{"formula": "A-type Pr₂O₃", "sg": "P3̄m1", "case": "under biaxial strain of +2% in the (101̄0) plane, other dimensions fixed", "xc": "DFT (PBE)", "net spin moment [μB/atom]": 0.80}
{"formula": "Cr₄NbN₅", "sg": "Immm", "case": "cell parameters taken from Ti₄NbN₅", "xc": "DFT (PBE)", "net spin moment [μB/atom]": 1.04}
{"formula": "Co₆Cu", "sg": "R3̄m", "case": "+1% biaxial strain parallel to (0001)", "xc": "DFT (PBEsol)", "net spin moment [μB/atom]": 1.37}
{"formula": "CuMn₂InTe₄", "sg": "I4̄2m", "xc": "rSCAN", "net spin moment [μB/atom]": 0.00}
{"formula": "VNbO₄", "sg": "Cmmm", "case": "under biaxial strain of +1% in the (001) plane, other dimensions fixed", "xc": "DFT (PBEsol)", "net spin moment [μB/atom]": 0.31}
{"formula": "corundum-type V₂O₃", "sg": "R3̄c", "xc": "PBE+D2", "net spin moment [μB/atom]": 0.47}
{"formula": "ScCrH₂", "sg": "Pmmm", "case": "+1% uniaxial strain parallel to [001]", "xc": "DFT (PBE)", "net spin moment [μB/atom]": 0.55}
{"formula": "Cd₂FeClBr₅", "sg": "P3m1", "case": "-0.75% biaxial strain parallel to (0001)", "xc": "DFT-LDA", "net spin moment [μB/atom]": 0.44}
{"formula": "TiVO₄", "sg": "I4̄m2", "case": "+1.2% uniaxial strain parallel to [001]", "xc": "DFT (PBE)", "net spin moment [μB/atom]": 0.17}
{"formula": "MoCl₃", "case": "ultrathin sheet", "xc": "DFT (PBE)", "remark": "not the ground state", "net spin moment [μB/atom]": 0.25}
{"formula": "TaWCrN₃", "sg": "P3m1", "xc": "LDA (VWN)", "remark": "doubtful: the result may owe much to the strain of another method's geometry", "net spin moment [μB/atom]": 0.26}
{"formula": "Sr₂Co₂O₅", "sg": "P4/mmm", "case": "FM", "xc": "DFT (PBE)", "net spin moment [μB/atom]": 0.58}
{"formula": "rhombohedral BiFeO₃", "sg": "R3c", "case": "-1% uniaxial strain parallel to [11̄00]", "measured": "BiFeO3 (perovskite): saturation moment per atom = 0.01 μB (in a saturating field, 5 K, weak ferromagnetism of canted antiferromagnet, epitaxial film, SQUID magnetometry)", "xc": "DFT (PBEsol)", "net spin moment [μB/atom]": 0.00}
{"formula": "FeIrNi₂", "sg": "Pmm2", "xc": "r2SCAN meta-GGA", "net spin moment [μB/atom]": 1.29}
{"formula": "RhNi₄", "sg": "R3̄m", "xc": "WC", "net spin moment [μB/atom]": 0.66}
{"formula": "Fe₃Rh", "sg": "R3̄m", "measured": "Fe0.75Rh0.25 (alloy): saturation moment per atom = 2.39 μB (0 K)", "xc": "r2SCAN meta-GGA", "net spin moment [μB/atom]": 2.33}